First-principles data

1. B2 HfCo in Pm-3m, at 4 GPa: MS2 (remark: not the ground state; doubtful) magnetic moment 0.5 Bohr magnetons per atom
2. rhombohedral Mn2HfSnO6 in R3, no. 146: LDA+U theoretical lowest direct band-gap energy E_dir 2.124 eV
3. rock salt MgO: HSE06 theoretical band gap 6.2 eV [measured: band gap = 7.8 eV (rock-salt, approximate)]
4. Mg2TiGeO6 in R3: GLLB-SC (remark: doubtful) conduction-band effective mass 2.03 m₀
5. orthorhombic FeCoPtNi in Pmmm, no. 47, -0.8% (010) biaxial strain: revTPSS mean density of states in a window of roughly ±0.2 eV centred on EF 0.563 states/eV per atom, Fermi velocity averaged over the Fermi surface 4.349 10⁵ m/s, near-EF spin polarization -35.14 %, maximum spin magnetic moment on a single atom 2.898 μB
6. tetragonal Cd2AgSn2 in I4_1/amd, no. 141: SevenNet-0 (machine-learned potential) cell volume per atom 26 Å3/atom
7. tetragonal Fe2Co3Ni2 in I4mm, no. 107, uniaxial strain ∥ [110]: +3.6%: PBE mean density of states in a window of roughly ±0.2 eV centred on EF 0.989 states/eV per atom, near-EF spin polarization -61.38 %, maximum spin magnetic moment on a single atom 2.558 μB, strain energy per atom 3.986 meV/atom, σ (uniaxial, tension positive) 3.264 GPa
8. trigonal TiSnS4 in P3m1, no. 156: MACE-MPA-0+D3(BJ) (machine-learned potential) isotropic shear modulus μ (Hill approximation) 25.80 GPa, Hill-averaged Young's modulus 65.15 GPa, C11 139.7 GPa, C12 39.61 GPa, C13 14.44 GPa, C33 51.88 GPa